{"compound": "Mg2ScNbO6", "space_group": "Fm-3m, cubic", "method": "DFT-PBEsol", "formation energy [eV per atom]": -2.5}
{"compound": "Cd7HgTe8", "space_group": "P3m1, trigonal", "method": "Stillinger-Weber (force field)", "volume [Å³ per atom]": 34}
{"compound": "cubic titanium trialuminide", "method": "vdW-DF3-opt1", "volume [Å³ per atom]": 15}
{"compound": "SbSF", "space_group": "Pnma, orthorhombic", "method": "r²SCAN+D3(BJ)-ATM+SOC", "formation energy [eV per atom]": -1.2}